First-principles data

Task: estimate the r2SCAN+rVV10 result for a vacuum-separated ZrO2 (100) slab containing 6 cation planes and constructed from the antipolar orthorhombic structure (space group Pbca) (-3% biaxially strained bare slab, indexed to a 10.1 × 5.3 × 5.1 Å cell) (remark: the same calculation in HSE06 missed its lab check; the k-mesh can miss a band edge).
Answer: ionization energy (IE) from the bulk VBM to the mean vacuum level of the two faces 8.00 eV

Q: What does r2SCAN+rVV10 give for an unsupported (011) nanosheet comprising 8 cationic layers of orthorhombic Pca21-Hf0.5Zr0.5O2 (polar axis: c, ordering: alternate Hf and Zr planes, adsorbates per 37 Å²: 1 NH2⁻ on positive face, 1 H⁺ on negative face) (remark: the same calculation in HSE06 missed its lab check; sensitive to the arrangement of H; the k-mesh can miss a band edge)?
A: The depth of the bulk valence band maximum below the vacuum level of the positive polar face is 7.08 eV and the ionization energy (IE) from the bulk VBM at the face with negative polarization charge is 6.15 eV.

Task: estimate the r2SCAN+rVV10 result for a vacuum-separated HfO2 (010) slab containing 6 cation planes and constructed from the antipolar orthorhombic structure (space group Pbca) (+1.5% biaxially strained bare slab, indexed to a 10.0 × 5.2 × 5.0 Å cell) (remark: not checked against measurements; the k-mesh can miss a band edge).
Answer: average ionization potential of the two surfaces 8.37 eV, E_vac − E_CBM averaged over both faces 3.83 eV and calculated bandgap (counting any surface states) 4.5 eV

Task: estimate the r2SCAN+rVV10 result for a (100) slab in vacuum with 6 cation layers cleaved from bulk θ-Al2O3 (space group C2/m) (Miller indices referred to a 11.8 × 2.9 × 5.6 Å cell, 2×1 surface cell, 3 H2O adsorbed per 33 Å² cell on each surface) (remark: not checked against measurements; some molecules are loosely bound and turn easily; sensitive to the arrangement of H; the k-mesh can miss a band edge).
Answer: average ionization potential of the two surfaces 5.54 eV, E_vac − E_CBM averaged over both faces 1.12 eV and calculated bandgap (counting any surface states) 4.4 eV

Q: What does one-shot HSE06 on r2SCAN+rVV10 orbitals and geometries give for an unsupported (001) nanosheet comprising 6 cationic layers of orthorhombic Pca21-HfO2 (polar axis c, 1×2 cell, with 2 × (OH⁻ added on the positive face and H⁺ added on the negative face), doped with 1 Nb for Hf and 1 N for O per 52 Å² cell, dopants in the middle layers) (remark: not checked against measurements; sensitive to the arrangement of H; the k-mesh can miss a band edge)?
A: The ionization potential of the positively poled surface is 7.03 eV, the ionization potential (IP) of the negative polar face is 5.81 eV, the electron affinity of the positive polar surface is 2.55 eV, the electron affinity of the negative polar surface is 1.32 eV and the calculated bandgap (counting any surface states) is 4.5 eV.

Q: What does HSE06 on r2SCAN+rVV10 geometries give for a free-standing (100) film of 3 cation layers cut from rutile (P42/mnm) SnO2 (bare) (remark: this method missed its lab check; the k-mesh can miss a band edge)?
A: The ionization energy (IE) from the bulk VBM to the mean vacuum level of the two faces is 9.17 eV.

Q: What does one-shot HSE06 on r2SCAN+rVV10 orbitals and geometries give for an isolated slab of 10 cation layers cleaved from bulk rutile TiO2 (P42/mnm) along the (001) plane (before adsorption) (remark: this method missed its lab check; the k-mesh can miss a band edge)?
A: The ionization energy (IE) from the bulk VBM to the mean vacuum level of the two faces is 6.64 eV.